MnCo5Pd2 (space group I4/mmm) by PBEsol+SOC → calculated band gap 0.00 eV
BaHfRhP2 (space group F222) by HSE12 → calculated band gap 0.00 eV